Task: estimate the r2SCAN meta-GGA result for the substitutional Mn-Cl pair (both on Cu sites) in copper (Cu) (Fm-3m) (supercell of 108 sites, pair distance 3.74 Å, ideal sites 3.57 Å apart, 4 shared host neighbours) (remark: this method missed its lab check on indium's pairs in Cu and Ag).
Answer: binding energy Eb (positive values indicate an attractive interaction) -0.051 eV

Q: What does HSE06 hybrid DFT give for the Te–Zn complex (Te_Si–Zn_Si) in silicon (Si) (charge +1, spin 1/2, about Cs symmetry, nucleus: Si with 3 Si at 2.32 to 2.36 Å and 1 Zn at 2.39 Å, with the most spin, mean of 2 alike) (remark: probably depends on the cell's size; the isotropic part lacks core polarization)?
A: The ²⁹Si HFC Axx (principal value of smallest magnitude) is -22.6 MHz, the ²⁹Si A-tensor principal component of second-largest magnitude is -23.7 MHz and the silicon-29 hyperfine interaction along the principal axis of strongest coupling is -84.3 MHz.

Q: What does ωB97X-D3(BJ) give for the transition state of the gas-phase protolysis SiH2(N(CH3)2)(OCH3) + CH3OH → SiH(N(CH3)2)(OCH3)2 + H2 (on the singlet surface)?
A: The interatomic distance of the nascent H-H bond is 1.12 Å and the Mayer bond-order index for the developing H-H bond is 0.39.

Q: What does DFT (PBEsol) give for the band of the Ge-O stretch of O bonded to Ge and Mo (mixed with the Mo-O stretch of O bonded to Ge and Mo; one mode per cell) at the reacting site after the step O-H* + MoO2Cl2 → O-MoO2Cl* + HCl on Ge(100)-(2×1), with one OH and one H on each dimer, and every OH on the same side of the row (1.3 nm² cell) (remark: not checked against measurements; the product may have lower forms; rough, from few k-points)?
A: The IR intensity per cell summed over both in-plane directions is 7.2 km/mol.

Task: estimate the r²SCAN+rVV10 result for a free-standing (210) film of 8 cation layers cut from antipolar orthorhombic (Pbca) Hf0.5Zr0.5O2 (indexed on a 10.0 × 5.2 × 5.1 Å cell, Hf and Zr in alternate planes, with 3 H2O taken up on each face per 73 Å² cell) (remark: not checked against measurements; sensitive to the arrangement of H).
Answer: mean cation–anion bond length in cation layer 7 (numbered from the higher-vacuum-level side) 2.141 Å and mean cation–anion bond length in cation layer 8 (numbered from the higher-vacuum-level side) 2.096 Å

Q: What does r2SCAN meta-GGA give for an O atom (bonded to 2 Ga and 1 Zn; 3.31 Å from the defect) at an O vacancy (charge 0; the missing O was bonded to 1 Ga and 3 Zn; nearest metals Ga at 1.6 Å, Zn at 1.7 Å, Zn at 2.6 Å, Zn at 2.8 Å and Ga at 3.2 Å) in amorphous Ga-Zn mixed oxide with a molar Ga-to-Zn ratio of 1:5 (remark: not checked against measurements; a learned potential made the glass; with the core hole its sign may differ)?
A: The initial-state oxygen 1s core-electron binding energy minus its mean value in the film without defects is 0.34 eV and the O 1s binding energy shift without final-state effects, relative to the same atom in the absence of the defect is 0.04 eV.

Q: What does collision-limit rate theory on ωB97M-V//ωB97X-D3(BJ) give for the gas-phase ligand exchange Ir(EtCp)(cod) + AlCl3 → Ir(cod)Cl + Al(EtCp)Cl2 (cod: 1,5-cyclooctadiene) (remark: not checked against measurements; no saddle was found, and the real rate may be far lower; one step's saddle wasn't found in DFT)?
A: The upper limit to log10 of the reaction efficiency k/k_coll at 100 °C (high-pressure limit) is -21.0, the upper limit to log10 of the reaction efficiency k/k_coll at 200 °C (high-pressure limit) is -16.2, the upper limit to log10 of the reaction efficiency k/k_coll at 300 °C (high-pressure limit) is -13.1 and the upper limit to log10 of the reaction efficiency k/k_coll at 400 °C (high-pressure limit) is -10.9.

Task: estimate the r²SCAN+rVV10 result for the etch step COF2(g) → COF (near the surface, with no covalent bond to it) + F (on 3 Mo) (COF2 breaking its C-F bond) on monolayer MoS2 with one in 16 top-layer S atoms missing (1.40 nm² surface cell) (remark: its k-points omit Γ, so the gap may be too wide).
Answer: theoretical Eg of the thin slab before reaction, surface states included 1.22 eV, theoretical thin-slab bandgap (transition state, surface states included) 0.83 eV and theoretical gap between the highest occupied and lowest unoccupied levels of the thin slab with adsorbed products, including surface states 0.44 eV